Simulation summary

Formula & Symmetry & System & Theory & Remark & Theoretical bandgap energy [eV] \\
\hline
Ni$_2$Pt$_4$Co$_3$ & - & (100)-oriented film, about 8 Å thick (on the ordered crystal's own axes) & PBEsol+DMFT & - & 0.0 \\
Ga$_5$BN$_6$ & P$\bar{6}$2m & - & rev-vdW-DF2 & - & 1.7 \\
SnHgYb (11$\bar{2}$0) surface & P6$_3$mc & 9.6 Å film & GGA-PBEsol & - & 0.0 \\
AuPdTi$_2$Zr$_2$ & I$\bar{4}$m2 & - & optB86b-vdW & - & 0.0 \\
SnAgNi$_2$ & - & (100)-oriented film, about 9 Å thick ({0001} on the underlying hexagonal axes) & HSE12 & - & 0.0 \\
layered perovskite distrontium ruthenate & I4/mmm & - & HISS+SOC & doubtful & 0.5 \\
pyrite-type GeN$_2$ & - & - & N12 & - & 2.7 \\
SnY$_2$Te$_4$ & C2/m & - & GAM & - & 0.6 \\
Ni$_5$Pt$_2$ (100) surface & C2/m & 11.9 Å film & HSE06 hybrid DFT & - & 0.0 \\
LaGdCd6 & P-6m2 & - & HSE06 hybrid DFT & - & 0.0 \\
Po$_3$Bi$_2$ & R$\bar{3}$m & free-standing 2D crystal, 1 layer & HSE06+D3(BJ) & - & 0.8 \\
AuPdV & I4mm & - & HSEsol & - & 0.0 \\
Mn$_2$MgF$_6$ & R$\bar{3}$ & - & HSE06 hybrid DFT & - & 5.0 \\
Zr$_3$ThN$_4$I$_4$ & I4mm & - & RS-DDH & - & 2.8 \\
AuPd$_2$Hf$_2$ & - & (001)-oriented film, about 10 Å thick (on the ordered crystal's own axes) & HISS & - & 0.0 \\
Al$_2$MgSe$_2$S$_2$ & C2 & - & HSE06 hybrid DFT & - & 3.6 \\
Al$_2$OsB$_2$ & P4/mbm & - & r2SCAN meta-GGA & - & 0.0 \\
PtZr$_2$Si$_2$ (100) surface & P4/mbm & 6.3 Å film & HISS+SOC & - & 0.3 \\
Ni$_2$ZrSi$_2$ & Fmmm & - & DFT-LDA & - & 0.0 \\
Zr3Nb3Sn2Pb & P-62m & - & r2SCAN meta-GGA & - & 0.0 \\
CdHgS2 & I-42d & (110) surface, 8.3 Å film & HISS & - & 2.4 \\
CuZr$_6$As$_2$ (10$\bar{1}$0) surface & P$\bar{6}$2m & 19.2 Å film & DFT-LDA & - & 0.0 \\
Rb5Au3O2 & Pbam & - & HISS & - & 2.3 \\
HfY$_4$N$_5$ & I4/m & - & DFT-LDA & - & 0.0 \\
AgPd$_3$ (0001) surface & P6$_3$/mmc & 6.9 Å film & HSE06 hybrid DFT & - & 0.0 \\
In$_3$Pt$_2$RhMg$_3$ (10$\bar{1}$0) surface & P$\bar{6}$2m & 20.0 Å film & r2SCAN meta-GGA & - & 0.0 \\
Ca3Ga4Si2 & - & (110) film, about 8 Å thick (on the ordered crystal's own axes), with Y for the outermost Ca & r2SCAN meta-GGA & - & 0.0 \\
AgTaS$_2$ (10$\bar{1}$0) surface & P6$_3$/mmc & 11.4 Å film & HISS+SOC & - & 0.0 \\
wurtsalt ZrZnN$_2$ (11$\bar{2}$0) surface & - & 9.8 Å film & GGA-PBEsol & - & 2.2 \\
Ru2NiCuAl4 & I4mm & (100) surface, 4.0 Å film & HSE12s & - & 0.0 \\
Zn$_4$Cd$_2$Mg$_2$Te$_5$Se$_3$ & Pm & - & r2SCAN0 & - & 2.7 \\
GaCoMn (100) surface & I4mm & 7.4 Å film & HSE06 hybrid DFT & - & 0.0 \\